crystal & space group & case & functional & remark & result \\
\hline
Sr7HfB6O18 & R-3 & O vacancy, site (0.01, 0.74, 0.8), multiplicity 18, Wyckoff letter f & r²SCAN with HSE06 band edges & - & number of unpaired electrons in the +2 charge state 0.00; number of unpaired electrons in the +1 charge state 1; number of unpaired electrons in the 0 charge state 0.00; number of unpaired electrons in the -1 charge state 1 \\
2H-MoS2 & P6_3/mmc & Y replacing Mo & r²SCAN+rVV10 with HSE06 band edges & further charges may be stable & number of unpaired electrons in the 0 charge state 1 \\
BaSr3F8 & Pm-3m & La on Sr's site & r²SCAN with HSE06 band edges & further charges may be stable & number of unpaired electrons in the +1 charge state 0.00; number of unpaired electrons in the 0 charge state 1 \\
M-type LuTaO4 & C2/c & interstitial Lu & r²SCAN with HSE06 band edges & - & number of unpaired electrons in the -3 charge state 0.00 \\
HfSiO4 & I4_1/amd & interstitial Al & r²SCAN with HSE06 band edges & - & number of unpaired electrons in the +3 charge state 0.00; number of unpaired electrons in the +1 charge state 0.00; number of unpaired electrons in the 0 charge state 1; number of unpaired electrons in the -1 charge state 0.00; number of unpaired electrons in the -2 charge state 1; number of unpaired electrons in the -3 charge state 0.00 \\
Ta3N5 & Cmcm & W on Ta's site, site 8f at 0 0.13 0.56 & r²SCAN with HSE06 band edges & - & number of unpaired electrons in the +1 charge state 0.00; number of unpaired electrons in the 0 charge state 1 \\
triclinic NbBiO4 & - & Nb self-interstitial & r²SCAN with HSE06 band edges & further charges may be stable & number of unpaired electrons in the +5 charge state 0.00; number of unpaired electrons in the +4 charge state 1; number of unpaired electrons in the +3 charge state 0.00; number of unpaired electrons in the 0 charge state 1; number of unpaired electrons in the -1 charge state 0.00 \\
La2Ta3O8S2 & Pnnm & C on O's site, site 4g at 0.13 0.55 0 & r²SCAN with HSE06 band edges & further charges may be stable & number of unpaired electrons in the -1 charge state 1; number of unpaired electrons in the -2 charge state 0.00 \\